## AcLaTl2Se2S2 [P2/m]
r²SCAN results
minimum distance from Ac to its nearest neighbors: 3.004 Å
first-shell Ac bond distance (max.): 3.108 Å